First-principles data

When an O atom (bonded to 2 In and 2 Zn; 3.12 Å from the defect) at an O vacancy (charge 0; the missing O was bonded to 1 In and 2 Ga; nearest metals Ga at 1.6 Å, Ga at 1.8 Å, In at 2.3 Å, Zn at 2.9 Å and Zn at 3.0 Å) in amorphous InGaZnO4 (a-InGaZnO4) is calculated with HSE06 on r2SCAN geometries (remark: such values missed their lab check; a learned potential made the glass), the quadrupole coupling C_Q of ¹⁷O is 2.12 MHz.